Simulation summary

1. zinc-blende gallium arsenide (space group F-43m, no. 216), Pt in an interstitial position, net charge 0 e: DFT-r2SCAN (remark: such values missed their lab check; one k-point can split like atoms by about 0.3 eV) As 3d binding-energy shift from the defect-free crystal in the initial-state approximation (average of 3 atoms 2.5 Å from the defect center) 0.00 eV, initial-state ΔBE(As 3d) vs. defect-free crystal (single atom at r = 3.6 Å from defect center) 0.02 eV, As 3d binding-energy shift from the defect-free crystal in the initial-state approximation (average of 3 atoms 3.7 Å from the defect center) -0.02 eV, initial-state ΔBE(As 3d) vs. defect-free crystal (single atom at r = 4.7 Å from defect center) 0.08 eV